Computed values

GGA-PBEsol gives ordered Sc0.75In0.25N in P4/mmm, no. 123 a min. optical phonon freq. at Γ (imag. as negative) of 120.0 1/cm.
PBE+D3(BJ) gives S4 Sn1 Ti1 in P-3m1, no. 164 (+2.4% biaxial strain in the (0001) plane) a min. optical phonon freq. at Γ (imag. as negative) of 27.46 1/cm.
GGA-PBE gives HfTi3O8 in P2 a min. optical phonon freq. at Γ (imag. as negative) of 106.1 1/cm, a mean electronic dielectric constant ε_∞ of 6.593 and a directionally averaged long-wavelength refractive index of 2.568.
PBE+D3(BJ) gives ordered SnS1.5Se0.5 in Cm, no. 8 (+0.75% biaxial strain in the (100) plane) a min. optical phonon freq. at Γ (imag. as negative) of 65.18 1/cm.
PET-MAD-S 1.6 (machine-learned potential) gives ScInN2 in C2/m (-2.25% biaxial strain in the (001) plane, other dimensions held) a min. optical phonon freq. at Γ (imag. as negative) of 146.8 1/cm.
r²SCAN predicts that Al1 N2 Nb1 in P-3m1, no. 164 has a min. optical phonon freq. at Γ (imag. as negative) of 215.8 1/cm.
DFT-LDA predicts that As1 I1 Ta1 in P-6m2, no. 187 has a min. optical phonon freq. at Γ (imag. as negative) of 38.06 1/cm.
GGA-PBEsol gives B1 Ga2 P3 in Imm2, no. 44 (-3% biaxial strain in the (001) plane) a min. optical phonon freq. at Γ (imag. as negative) of 95.41 1/cm.
MACE-MPA-0 (machine-learned potential) predicts that Cr1 Ge2 Si2 W1 in Amm2, no. 38 has a min. optical phonon freq. at Γ (imag. as negative) of 133.3 1/cm.
LDA+SOC predicts that ordered W0.5Mo0.5Se2 in P-6m2, no. 187 has a min. optical phonon freq. at Γ (imag. as negative) of 26.78 1/cm.
r²SCAN predicts that Pd1 Pt2 in P-3m1, no. 164 has a min. optical phonon freq. at Γ (imag. as negative) of 67.00 1/cm.
PBE+D3 predicts that As1 In3 P2 in P3m1, no. 156 has a min. optical phonon freq. at Γ (imag. as negative) of 40.20 1/cm.
MACE-MPA-0+D3(BJ) (machine-learned potential) gives Cs2 O6 S2 Zn1 in R-3m, no. 166 a min. optical phonon freq. at Γ (imag. as negative) of 76.36 1/cm.
GGA-PBE gives Ge2 N8 Si3 Sn1 in Pm, no. 6 (+2% uniaxial strain along [001]) a min. optical phonon freq. at Γ (imag. as negative) of 88.44 1/cm, a mean electronic dielectric constant ε_∞ of 5.021 and a directionally averaged long-wavelength refractive index of 2.241.
GFN1-xTB (tight binding) gives ordered Ge0.375Si0.625 in Cmm2, no. 35 (at 4 GPa) a min. optical phonon freq. at Γ (imag. as negative) of 58.56 1/cm.
CHGNet 0.3.0 (machine-learned potential) predicts that fluorite-type LuH2 in Fm-3m has a min. optical phonon freq. at Γ (imag. as negative) of 509.6 1/cm.